Relaxed structures from a DFT study of interstitial C near the interface of nitrided SiO2 on the polar faces of 4H-SiC

They can include metastable forms and reference structures, such as a clean host or a free molecule. Learned potentials proposed many of the starting structures, and made any amorphous part.

A periodic cell (C84H3N13O62Si122, charge +1, net moment 1 μB), relaxed in r2SCAN:
284
Lattice="11.0972 0 0 -0.4268 11.089 0 -0.4669 -0.38 26.8402" pbc="T T T"
C 8.006 0.659 0.541
C 6.241 6.502 0.522
C 2.027 2.054 0.715
C 3.252 7.285 0.706
C 0.213 7.938 0.695
C 10.135 2.94 0.781
C 1.193 5.048 0.847
N 8.353 8.771 0.843
N 5.001 1.358 0.919
N 5.398 9.55 0.869
N 2.441 10.238 0.943
N 10.539 10.96 0.883
N 7.103 3.602 0.953
N 4.167 4.267 0.971
N 9.228 5.808 0.964
Si 5.007 7.831 1.249
Si 7.095 9.99 1.244
Si 1.571 0.317 1.343
Si 9.735 1.127 1.296
Si 6.682 1.883 1.315
Si 5.824 4.786 1.345
Si 7.98 7.045 1.253
Si 10.03 9.276 1.268
Si 3.752 2.573 1.355
Si 0.76 3.323 1.418
Si 8.781 4.121 1.411
Si 2.921 5.501 1.415
Si -0.18 6.239 1.449
Si 1.979 8.55 1.354
Si 4.133 10.743 1.353
C 1.567 0.368 3.24
C 9.68 1.126 3.202
C 6.707 1.846 3.216
C 5.844 4.832 3.238
C 7.937 7.038 3.184
C 4.972 7.765 3.174
C 1.977 8.491 3.239
C 10.108 9.227 3.186
C 7.119 10.015 3.172
C 4.131 10.723 3.243
C 3.705 2.579 3.252
C 0.738 3.325 3.286
C 8.823 4.078 3.28
C 2.862 5.553 3.284
C -0.141 6.274 3.3
Si 6.681 8.281 3.824
Si 8.824 10.479 3.827
Si 6.267 0.132 3.859
Si 3.277 0.86 3.881
Si 0.292 1.597 3.874
Si 8.399 2.345 3.869
Si 5.421 3.088 3.86
Si 2.444 3.818 3.902
Si 10.535 4.55 3.908
Si 7.538 5.324 3.875
Si 4.569 6.055 3.875
Si 1.571 6.777 3.896
Si 9.652 7.523 3.853
Si 3.698 8.999 3.854
Si 0.702 9.733 3.863
C 6.684 8.27 5.743
C 8.826 10.471 5.737
C 6.267 0.129 5.766
C 3.281 0.862 5.779
C 0.292 1.597 5.769
C 8.403 2.341 5.766
C 5.427 3.088 5.761
C 2.439 3.824 5.787
C 10.538 4.558 5.789
C 7.545 5.316 5.77
C 4.57 6.052 5.771
C 1.573 6.78 5.788
C 9.666 7.524 5.757
C 3.702 8.993 5.764
C 0.713 9.726 5.764
Si 1.573 0.359 6.389
Si 9.681 1.099 6.379
Si 6.699 1.851 6.396
Si 3.723 2.591 6.394
Si 0.728 3.324 6.396
Si 8.822 4.075 6.386
Si 5.844 4.814 6.398
Si 2.867 5.552 6.4
Si -0.143 6.294 6.391
Si 7.965 7.037 6.394
Si 4.987 7.77 6.399
Si 1.998 8.502 6.41
Si 10.103 9.243 6.391
Si 7.119 9.985 6.385
Si 4.134 10.718 6.401
C 1.575 0.356 8.273
C 9.68 1.096 8.261
C 6.696 1.855 8.292
C 3.726 2.596 8.279
C 0.727 3.33 8.28
C 8.816 4.082 8.264
C 5.839 4.814 8.294
C 2.869 5.555 8.284
C -0.145 6.303 8.273
C 7.97 7.036 8.294
C 4.983 7.769 8.297
C 1.996 8.504 8.312
C 10.108 9.249 8.291
C 7.116 9.985 8.286
C 4.13 10.719 8.302
Si -0.124 -0.117 8.927
Si 7.978 0.618 8.924
Si 4.991 1.356 8.934
Si 2.029 2.07 8.883
Si 10.086 2.829 8.857
Si 7.123 3.584 8.926
Si 4.139 4.319 8.941
Si 1.157 5.088 8.883
Si 9.259 5.796 8.923
Si 6.265 6.536 8.935
Si 0.284 8.012 8.945
Si 8.403 8.761 8.93
Si 5.413 9.484 8.939
Si 3.281 7.27 8.951
Si 2.424 10.225 8.952
C 2.039 2.06 10.746
C 10.078 2.83 10.708
C 1.158 5.103 10.747
C -0.116 -0.104 10.834
C 7.979 0.627 10.823
C 4.984 1.359 10.83
C 7.13 3.592 10.822
C 9.264 5.796 10.826
C 6.267 6.539 10.833
C 8.406 8.774 10.826
C 5.405 9.478 10.842
C 4.139 4.322 10.853
C 3.272 7.264 10.861
C 0.271 8.011 10.855
C 2.416 10.222 10.865
Si 0.721 3.333 11.153
Si 9.699 1.14 11.436
Si 6.689 1.87 11.445
Si 8.855 4.061 11.438
Si 7.98 7.044 11.439
Si 1.581 0.39 11.511
Si 3.696 2.596 11.47
Si 5.856 4.819 11.483
Si 2.836 5.537 11.499
Si -0.131 6.272 11.494
Si 4.976 7.747 11.499
Si 1.973 8.489 11.497
Si 10.108 9.276 11.48
Si 7.109 9.996 11.459
Si 4.13 10.723 11.472
C 0.732 3.32 12.877
C 9.72 1.165 13.331
C 6.678 1.879 13.313
C 7.993 7.054 13.302
C 7.103 10.005 13.345
C 3.685 2.605 13.378
C 8.897 4.044 13.353
C 5.901 4.827 13.395
C 2.822 5.497 13.442
C -0.133 6.244 13.448
C 4.963 7.718 13.419
C 1.961 8.476 13.381
C 10.107 9.306 13.388
C 4.132 10.707 13.364
C 1.589 0.409 13.502
Si 0.351 1.833 13.907
Si 8.401 2.355 13.93
Si 2.205 3.73 13.903
Si -0.38 4.376 13.911
Si 7.66 5.327 13.933
Si 3.675 8.978 13.944
Si 6.249 0.159 13.966
Si 3.331 0.885 14.031
Si 5.417 3.127 14.006
Si 9.669 7.579 13.969
Si 6.693 8.26 13.981
Si 8.798 10.55 13.951
Si 4.552 5.961 14.075
Si 1.558 6.723 14.111
Si 0.711 9.736 14.087
C 0.725 3.291 15.201
O 7.96 5.446 15.543
H 6.706 8.253 15.461
O 8.392 2.193 15.566
O 3.477 8.938 15.566
O 8.553 10.74 15.583
N 6.302 0.417 15.708
O 3.646 0.974 15.654
O 4.579 5.69 15.715
N 9.498 7.769 15.678
N 5.376 3.111 15.763
N 0.728 9.421 15.831
N 1.625 6.786 15.89
Si 7.929 0.758 16.208
Si 5.063 1.478 16.327
H 0.706 3.265 16.29
Si 2.127 8.43 16.316
Si 9 6.305 16.444
O 10.375 5.434 16.7
Si -0.637 8.776 16.714
Si 5.038 4.505 16.758
Si 0.602 6.258 17.228
O 6.177 5.142 17.733
O 0.012 7.691 17.745
O 7.939 0.882 17.783
O 8.275 6.735 17.788
O 2.585 8.395 17.839
O 9.732 9.693 17.83
O 4.937 1.561 17.946
O 3.936 3.963 17.859
Si 6.917 6.327 18.552
O 5.981 7.653 18.626
O 1.092 5.665 18.68
O 0.313 0.632 18.787
Si 4.001 2.623 18.789
O 2.523 1.992 18.913
Si 10.023 10.478 19.213
Si 7.637 0.392 19.287
O 6.057 10.329 19.302
Si 2.493 8.847 19.376
O 2.124 10.422 19.362
Si 1.753 0.736 19.531
Si 5.574 8.811 19.687
O 9.03 -0.209 19.811
O 7.463 5.828 19.982
O 3.988 8.751 19.975
O 7.399 1.735 20.149
Si 0.682 6.393 20.12
O 1.443 7.853 20.125
O 4.534 2.849 20.293
O 10.143 6.249 20.352
O -0.343 9.815 20.538
O 8.948 3.885 20.93
Si 8.77 5.515 20.893
O 6.329 8.383 21.044
O 1.459 0.879 21.131
Si 7.906 2.706 21.36
O 1.305 5.682 21.446
Si 5.108 2.743 21.805
O 6.553 3.476 21.838
Si 0.245 10.697 21.794
O 5.429 1.211 22.241
O 7.594 10.369 22.174
O 8.361 6.007 22.387
Si 6.562 9.16 22.421
O 8.566 1.79 22.534
O 10.542 0.098 22.689
O 1.286 9.946 22.789
O 4.081 3.372 22.88
Si 8.987 0.282 22.984
Si 1.405 5.857 23.046
O 5.169 9.777 22.956
Si 5.292 0.182 23.475
O 2.498 6.98 23.478
O 7.144 8.133 23.478
O 1.899 4.48 23.699
O -0.015 6.202 23.735
Si 7.69 6.649 23.699
O 3.756 0.25 23.905
Si 3.272 3.825 24.207
Si 2.047 10.404 24.153
O 6.515 5.785 24.395
O 6.37 3.261 24.532
O 8.782 -0.132 24.561
O 6.289 0.508 24.732
O 8.793 6.818 24.844
Si 3.033 7.596 24.868
O 2.551 9.114 24.959
O 1.517 0.204 25.095
O 2.72 2.607 25.132
O 4.171 4.894 25.07
Si 10.19 6.096 25.079
O 4.64 7.465 25.054
O 0.03 2.28 25.197
O 8.393 2.178 25.343
C 5.627 2.858 25.276
O 9.876 4.506 25.382
Si 5.312 6.024 25.438
Si 7.725 0.674 25.497
Si 1.476 1.715 25.676
Si 9.762 2.923 25.791
O 2.449 6.754 26.142
O -0.191 7.12 26.15
H 0.775 4.667 26.596

A periodic cell (C84H3N13O62Si122), relaxed in r2SCAN:
284
Lattice="11.0972 0 0 -0.4268 11.089 0 -0.4669 -0.38 26.8402" pbc="T T T"
C 7.959 0.635 0.564
C 6.276 6.47 0.596
C 2.032 2.045 0.724
C 3.271 7.281 0.679
C 0.249 8.063 0.684
C 10.113 2.893 0.793
C 1.218 5.018 0.838
N 4.994 1.355 0.925
N 7.083 3.577 0.939
N 9.215 5.783 0.936
N 8.361 8.757 0.871
N 5.396 9.533 0.883
N 2.45 10.241 0.949
N 10.529 10.964 0.904
N 4.174 4.257 0.974
Si 9.707 1.099 1.323
Si 6.667 1.872 1.345
Si -0.167 6.249 1.328
Si 7.992 7.026 1.298
Si 5.018 7.81 1.268
Si 10.03 9.294 1.329
Si 7.087 9.97 1.273
Si 1.57 0.312 1.36
Si 3.75 2.569 1.377
Si 0.757 3.308 1.415
Si 8.761 4.106 1.404
Si 5.83 4.764 1.377
Si 2.93 5.494 1.412
Si 2.005 8.559 1.371
Si 4.134 10.736 1.369
C 1.565 0.368 3.25
C 9.666 1.118 3.22
C 6.7 1.845 3.236
C -0.133 6.297 3.225
C 7.948 7.033 3.207
C 4.977 7.759 3.188
C 1.993 8.495 3.248
C 10.101 9.238 3.222
C 7.116 10.008 3.193
C 3.702 2.578 3.264
C 0.73 3.322 3.279
C 8.819 4.075 3.272
C 5.844 4.821 3.259
C 2.867 5.556 3.279
C 4.133 10.723 3.255
Si 6.685 8.274 3.843
Si 6.266 0.129 3.879
Si 3.276 0.857 3.895
Si 0.285 1.595 3.883
Si 8.395 2.345 3.883
Si 5.417 3.084 3.883
Si 2.439 3.821 3.903
Si 10.536 4.568 3.879
Si 7.54 5.318 3.889
Si 4.571 6.051 3.889
Si 1.571 6.779 3.882
Si 9.664 7.521 3.856
Si 3.707 8.996 3.871
Si 0.707 9.731 3.878
Si 8.817 10.476 3.859
C 6.264 0.132 5.78
C 3.277 0.866 5.788
C 0.286 1.602 5.774
C 8.4 2.347 5.776
C 5.421 3.09 5.776
C 2.434 3.828 5.787
C 10.536 4.571 5.77
C 7.542 5.318 5.778
C 4.567 6.054 5.78
C 1.569 6.783 5.779
C 9.669 7.525 5.759
C 6.684 8.271 5.757
C 3.703 8.997 5.776
C 0.713 9.73 5.773
C 8.82 10.475 5.759
Si 1.567 0.365 6.398
Si 9.676 1.106 6.392
Si 6.695 1.857 6.41
Si 3.715 2.596 6.404
Si 0.72 3.334 6.394
Si 8.821 4.083 6.389
Si 5.84 4.819 6.41
Si 2.86 5.558 6.403
Si -0.145 6.3 6.393
Si 7.966 7.041 6.402
Si 4.984 7.774 6.412
Si 1.994 8.505 6.414
Si 10.101 9.247 6.399
Si 7.114 9.989 6.402
Si 4.13 10.723 6.413
C 1.571 0.364 8.279
C 9.676 1.103 8.272
C 6.693 1.861 8.302
C 3.721 2.603 8.286
C 0.722 3.338 8.279
C 8.816 4.089 8.267
C 5.836 4.82 8.303
C 2.865 5.562 8.287
C -0.147 6.308 8.275
C 7.969 7.042 8.301
C 4.981 7.775 8.307
C 1.993 8.508 8.316
C 10.104 9.255 8.298
C 7.112 9.991 8.299
C 4.127 10.726 8.312
Si -0.131 -0.108 8.931
Si 7.972 0.628 8.932
Si 4.984 1.366 8.939
Si 2.021 2.08 8.884
Si 10.081 2.839 8.862
Si 7.119 3.593 8.931
Si 4.132 4.328 8.945
Si 1.15 5.096 8.885
Si 9.256 5.805 8.926
Si 6.261 6.545 8.941
Si 0.279 8.02 8.947
Si 8.398 8.77 8.937
Si 5.407 9.493 8.948
Si 3.275 7.278 8.955
Si 2.417 10.234 8.954
C 2.032 2.073 10.749
C 10.074 2.84 10.714
C -0.122 -0.094 10.839
C 7.974 0.637 10.833
C 4.979 1.37 10.838
C 7.126 3.6 10.83
C 1.153 5.111 10.751
C 9.26 5.805 10.832
C 6.263 6.548 10.841
C 8.4 8.783 10.834
C 4.134 4.332 10.86
C 3.267 7.274 10.866
C 0.267 8.021 10.861
C 5.4 9.488 10.852
C 2.411 10.232 10.87
Si 0.72 3.339 11.156
Si 9.696 1.148 11.438
Si 6.686 1.877 11.449
Si 8.854 4.068 11.438
Si 7.978 7.052 11.441
Si 1.578 0.399 11.506
Si 3.692 2.604 11.47
Si 5.854 4.826 11.485
Si 2.832 5.545 11.498
Si -0.132 6.281 11.493
Si 4.973 7.755 11.5
Si 1.971 8.498 11.496
Si 10.104 9.285 11.479
Si 7.105 10.004 11.463
Si 4.127 10.731 11.473
C 0.724 3.336 12.882
C 9.712 1.178 13.339
C 6.67 1.892 13.322
C 7.988 7.067 13.308
C 3.677 2.617 13.384
C 8.89 4.057 13.357
C 5.894 4.839 13.405
C 2.814 5.511 13.447
C 4.956 7.731 13.425
C 1.954 8.492 13.386
C 10.098 9.323 13.391
C 7.095 10.018 13.355
C 4.124 10.721 13.37
C 1.581 0.425 13.503
C -0.139 6.261 13.455
Si 0.345 1.846 13.906
Si 8.395 2.368 13.932
Si 2.2 3.742 13.902
Si -0.386 4.389 13.908
Si 7.657 5.339 13.933
Si 3.671 8.992 13.944
Si 6.24 0.171 13.971
Si 3.323 0.897 14.031
Si 5.409 3.137 14.007
Si 9.667 7.595 13.967
Si 6.687 8.271 13.982
Si 8.79 10.564 13.957
Si 4.544 5.973 14.072
Si 1.554 6.74 14.11
Si 0.702 9.755 14.08
C 0.718 3.305 15.204
O 7.971 5.459 15.546
H 6.702 8.259 15.463
O 8.38 2.209 15.573
O 3.474 8.958 15.569
O 8.539 10.755 15.595
N 6.286 0.432 15.722
O 3.629 0.984 15.661
O 4.558 5.702 15.718
N 9.505 7.793 15.68
N 5.357 3.121 15.772
N 0.717 9.452 15.831
N 1.621 6.818 15.898
Si 7.914 0.777 16.214
Si 5.041 1.491 16.337
H 0.699 3.281 16.293
Si 2.114 8.467 16.307
Si 9.006 6.329 16.438
O 10.376 5.458 16.725
Si -0.64 8.805 16.722
Si 5.016 4.516 16.756
Si 0.604 6.29 17.232
O 6.162 5.156 17.721
O 7.92 0.91 17.794
O 8.262 6.78 17.766
O 0 7.715 17.758
O 2.545 8.481 17.84
O 3.916 3.978 17.869
O 9.755 9.738 17.851
O 4.899 1.576 17.963
Si 6.921 6.333 18.531
O 5.986 7.66 18.634
O 1.128 5.698 18.677
Si 4.008 2.66 18.827
O 0.325 0.669 18.869
O 2.541 2.034 19.082
Si 10.022 10.508 19.248
Si 7.629 0.43 19.301
O 6.068 10.345 19.321
Si 2.478 8.89 19.384
O 2.121 10.463 19.455
Si 1.745 0.767 19.65
Si 5.565 8.824 19.68
O 9.027 -0.156 19.828
O 7.513 5.782 19.921
O 3.98 8.771 19.95
Si 0.74 6.397 20.132
O 1.436 7.889 20.134
O 7.387 1.774 20.171
O 4.618 2.958 20.296
O 10.216 6.2 20.402
O -0.384 9.815 20.582
Si 8.791 5.514 20.889
O 8.954 3.884 20.972
O 6.253 8.372 21.058
O 1.403 0.854 21.248
Si 7.926 2.702 21.412
O 1.48 5.718 21.43
Si 5.141 2.781 21.821
Si 0.198 10.645 21.876
O 6.598 3.474 21.968
O 5.43 1.224 22.178
O 7.63 10.23 22.177
O 8.284 6.157 22.282
Si 6.49 9.126 22.443
O 8.562 1.698 22.524
O 10.505 -0.011 22.825
O 4.091 3.357 22.903
O 1.241 9.859 22.85
Si 8.931 0.198 23.017
Si 1.7 6.045 22.995
O 5.164 9.851 23.003
O 2.943 7.018 23.381
Si 5.228 0.262 23.452
O 6.879 8.029 23.511
O 0.397 6.813 23.601
O 3.663 0.313 23.75
O 9.501 4.382 23.749
Si 7.786 6.729 23.691
O 2.031 4.685 23.806
Si 2.085 10.361 24.151
Si 3.354 3.853 24.257
O 9.054 7.333 24.485
O 8.567 -0.172 24.576
O 6.908 5.748 24.668
O 6.086 0.689 24.779
C 9.799 4.344 24.918
Si -0.571 6.894 24.875
Si 3.28 7.598 24.861
O 2.787 9.125 24.909
O 2.684 2.637 25.121
O 4.469 4.731 25.092
O 4.852 7.366 25.143
O 1.601 0.138 25.16
O -0.016 2.095 25.225
O 8.216 2.152 25.355
Si 7.54 0.67 25.521
O 10.397 5.382 25.526
Si 5.531 5.925 25.529
Si 1.495 1.666 25.693
Si 9.674 2.693 25.805
O 2.544 6.761 26.076
O -0.049 7.836 26.076
H 0.841 4.613 26.593

A periodic cell (C84H3N13O62Si122), relaxed in r2SCAN:
284
Lattice="11.0972 0 0 -0.4268 11.089 0 -0.4669 -0.38 26.8402" pbc="T T T"
C 7.95 0.69 0.551
C 6.267 6.515 0.571
C 2.04 2.072 0.716
C 10.134 2.978 0.682
C 3.273 7.302 0.708
C 0.24 8.004 0.698
N 5 1.39 0.927
C 1.233 5.076 0.886
N 9.235 5.834 0.949
N 8.357 8.799 0.853
N 5.397 9.566 0.881
N 2.449 10.262 0.944
N 10.539 10.988 0.869
N 7.091 3.623 0.963
N 4.176 4.29 0.994
Si 9.726 1.157 1.236
Si 1.574 0.337 1.348
Si 7.992 7.069 1.279
Si 5.019 7.844 1.27
Si 10.038 9.308 1.285
Si 7.086 10.008 1.266
Si 6.668 1.917 1.357
Si 3.755 2.6 1.381
Si 0.77 3.345 1.41
Si 8.777 4.149 1.39
Si 5.833 4.806 1.377
Si -0.162 6.274 1.431
Si 1.998 8.573 1.367
Si 4.136 10.765 1.365
Si 2.944 5.528 1.452
C 1.569 0.39 3.24
C 9.677 1.158 3.165
C 6.704 1.873 3.239
C 7.95 7.062 3.197
C 4.982 7.786 3.19
C 1.993 8.515 3.248
C 10.113 9.257 3.194
C 7.121 10.039 3.183
C 3.707 2.602 3.267
C 0.736 3.345 3.275
C 8.833 4.1 3.262
C 5.85 4.853 3.261
C 2.878 5.58 3.31
C -0.132 6.308 3.288
C 4.136 10.747 3.251
Si 6.691 8.302 3.839
Si 8.83 10.508 3.824
Si 6.27 0.154 3.875
Si 3.279 0.88 3.892
Si 0.289 1.617 3.866
Si 8.406 2.369 3.867
Si 5.422 3.113 3.885
Si 2.446 3.841 3.91
Si 10.54 4.578 3.9
Si 7.549 5.343 3.882
Si 4.582 6.079 3.901
Si 1.58 6.802 3.905
Si 9.663 7.549 3.862
Si 3.709 9.019 3.869
Si 0.711 9.752 3.869
C 8.83 10.497 5.736
C 6.27 0.15 5.776
C 3.283 0.882 5.785
C 0.292 1.618 5.763
C 8.409 2.363 5.765
C 5.428 3.11 5.777
C 2.439 3.844 5.792
C 10.543 4.581 5.783
C 7.553 5.335 5.774
C 4.577 6.073 5.789
C 1.577 6.801 5.794
C 9.673 7.546 5.762
C 6.691 8.29 5.754
C 3.709 9.014 5.775
C 0.718 9.747 5.767
Si 1.573 0.381 6.392
Si 9.684 1.122 6.382
Si 6.703 1.873 6.404
Si 3.723 2.611 6.404
Si 0.727 3.346 6.398
Si 8.827 4.096 6.389
Si 5.85 4.836 6.412
Si 2.869 5.573 6.41
Si -0.14 6.316 6.396
Si 7.971 7.058 6.402
Si 4.992 7.793 6.413
Si 2.001 8.524 6.417
Si 10.107 9.267 6.393
Si 7.124 10.008 6.392
Si 4.136 10.739 6.411
C 1.579 0.374 8.274
C 9.684 1.113 8.264
C 6.702 1.872 8.298
C 3.729 2.613 8.286
C 0.731 3.346 8.281
C 8.822 4.098 8.267
C 5.845 4.83 8.304
C 2.874 5.571 8.291
C -0.14 6.318 8.277
C 7.975 7.052 8.301
C 4.989 7.785 8.308
C 2.001 8.52 8.317
C 10.112 9.266 8.293
C 7.122 10.002 8.292
C 4.135 10.736 8.309
Si -0.122 -0.099 8.926
Si 7.981 0.637 8.927
Si 4.993 1.375 8.937
Si 2.03 2.088 8.884
Si 10.088 2.847 8.859
Si 7.127 3.601 8.931
Si 4.141 4.336 8.947
Si 1.159 5.104 8.886
Si 9.263 5.813 8.926
Si 6.268 6.554 8.943
Si 0.286 8.03 8.945
Si 8.407 8.779 8.932
Si 5.416 9.503 8.945
Si 3.284 7.288 8.957
Si 2.425 10.244 8.953
C 2.042 2.075 10.748
C 10.084 2.843 10.711
C -0.113 -0.092 10.835
C 7.983 0.639 10.828
C 4.989 1.372 10.836
C 7.134 3.603 10.831
C 1.163 5.113 10.752
C 9.269 5.807 10.832
C 6.271 6.55 10.844
C 8.411 8.784 10.831
C 5.41 9.489 10.849
C 4.144 4.334 10.862
C 3.276 7.277 10.868
C 0.277 8.023 10.858
C 2.42 10.235 10.869
Si 0.73 3.341 11.154
Si 9.706 1.149 11.432
Si 6.696 1.878 11.447
Si 8.863 4.069 11.437
Si 7.987 7.053 11.441
Si 1.586 0.4 11.505
Si 3.701 2.605 11.47
Si 5.862 4.827 11.489
Si 2.842 5.547 11.501
Si -0.123 6.282 11.492
Si 4.982 7.755 11.504
Si 1.98 8.501 11.497
Si 10.116 9.285 11.476
Si 7.115 10.005 11.457
Si 4.137 10.732 11.47
C 0.734 3.332 12.88
C 9.724 1.174 13.331
C 6.68 1.886 13.32
C 7.998 7.061 13.308
C 7.107 10.013 13.345
C 3.687 2.613 13.386
C 8.901 4.052 13.356
C 5.903 4.832 13.412
C 2.824 5.507 13.45
C 4.966 7.724 13.434
C 1.964 8.489 13.387
C 10.112 9.314 13.388
C 4.135 10.715 13.364
C 1.59 0.42 13.502
C -0.127 6.256 13.453
Si 0.355 1.841 13.903
Si 8.406 2.361 13.927
Si 2.21 3.737 13.903
Si -0.376 4.385 13.906
Si 7.666 5.332 13.933
Si 3.68 8.987 13.947
Si 8.805 10.555 13.941
Si 6.253 0.163 13.962
Si 3.333 0.89 14.025
Si 5.42 3.127 14.013
Si 9.677 7.586 13.965
Si 6.699 8.267 13.981
Si 4.553 5.96 14.088
Si 1.565 6.736 14.111
Si 0.713 9.748 14.085
C 0.727 3.298 15.202
O 7.978 5.444 15.546
H 6.72 8.263 15.463
O 8.394 2.191 15.567
O 3.48 8.957 15.572
O 8.565 10.736 15.576
N 6.305 0.41 15.713
O 3.64 0.964 15.653
O 4.561 5.665 15.734
N 9.515 7.772 15.679
N 5.369 3.095 15.781
N 0.726 9.44 15.839
N 1.636 6.809 15.898
Si 7.937 0.75 16.194
Si 5.055 1.458 16.33
H 0.707 3.273 16.29
Si 2.128 8.456 16.32
Si 9.019 6.308 16.436
O 10.392 5.443 16.721
Si -0.633 8.783 16.721
Si 5.025 4.48 16.778
Si 0.62 6.275 17.231
O 6.171 5.133 17.739
O 7.983 0.844 17.772
O 8.28 6.742 17.773
O 0.026 7.704 17.758
O 2.583 8.45 17.85
O 9.716 9.682 17.848
O 3.946 3.919 17.908
O 4.901 1.511 17.953
Si 6.926 6.323 18.532
O 5.99 7.65 18.605
O 1.14 5.674 18.672
Si 3.991 2.568 18.828
O 0.299 0.587 18.869
O 2.503 1.961 19.024
Si 7.635 0.384 19.269
O 6.041 10.336 19.282
Si 9.989 10.433 19.252
Si 2.519 8.844 19.401
O 2.134 10.411 19.471
Si 1.726 0.7 19.638
Si 5.6 8.806 19.672
O 8.991 -0.253 19.855
O 7.496 5.834 19.955
O 4.02 8.724 19.983
O 7.406 1.757 20.082
Si 0.746 6.369 20.129
O 1.48 7.84 20.148
O 4.55 2.754 20.333
O 10.212 6.231 20.358
O -0.409 9.735 20.577
O 8.976 3.905 20.881
Si 8.806 5.535 20.867
O 6.412 8.389 21.002
O 1.375 0.787 21.236
Si 7.943 2.719 21.291
O 1.419 5.649 21.437
Si 5.176 2.667 21.827
O 6.586 3.446 21.803
Si 0.156 10.584 21.862
O 5.544 1.146 22.282
O 8.391 6.09 22.326
O 7.507 10.356 22.344
O 8.659 1.755 22.38
Si 6.52 9.091 22.434
O 10.471 -0.052 22.809
O 4.199 3.291 22.939
O 5.061 9.652 22.851
O 1.156 9.781 22.858
Si 8.936 0.31 23.029
Si 1.583 5.876 23.029
Si 5.183 0.048 23.407
O 2.705 6.979 23.441
O 7.079 8.058 23.497
O 3.611 0.2 23.632
O 2.065 4.514 23.742
O 0.19 6.364 23.689
Si 7.762 6.619 23.705
O 8.232 3.878 23.902
Si 1.999 10.331 24.135
Si 3.413 3.785 24.256
O 6.664 5.747 24.514
O 8.674 0.241 24.65
O 8.945 6.884 24.749
O 5.998 0.183 24.818
C 8.356 3.087 24.796
Si 3.15 7.584 24.873
Si 10.399 6.309 25.035
O 2.657 9.11 24.95
O 1.551 0.186 25.113
O 4.382 4.75 25.141
O 4.743 7.405 25.087
O 7.314 2.319 25.188
O 0.156 2.362 25.152
O 2.849 2.55 25.155
Si 7.368 0.684 25.52
O 10.312 4.755 25.502
Si 5.421 5.97 25.504
Si 1.557 1.708 25.68
Si 9.982 3.174 25.744
O 2.525 6.729 26.125
O -0.093 7.378 26.112
H 0.872 4.727 26.644
